First-principles data

At the AM05 level, ZrNi2Si2 (I4/mmm) shows a near-Fermi-level density of states (DOS, window half-width ≈ 0.4 eV) of 0.607 states/eV per atom.

At the HSE06 hybrid DFT level, a Cr-for-vanadium substitution (Cr_V) in vanadium aluminum carbide MAX phase (substituted fraction x = 1/16) shows a near-Fermi-level density of states (DOS, window half-width ≈ 0.4 eV) of 0.399 states/eV per atom.